DFT results

crystal  space group  theory  formation energy from the elements [eV atom⁻¹]
monoclinic Sr(HSO4)2·H2O  No. 5  r2SCAN+rVV10  -1.7
B2 HgNd  -  r²SCAN  -0.6
tetragonal CrBaRbF5  No. 139  r2SCAN+U+rVV10  -3.3
orthorhombic CoKRbO3  No. 39  r2SCAN+U  -1.4
Rb2GeF6  P-3m1  r2SCAN+rVV10  -3.1
orthorhombic PdV6  No. 65  PBE  0.1
orthorhombic Tl4SmLi3  No. 63  r²SCAN  -0.3
trigonal HgAsO3  No. 162  r2SCANh  -1.1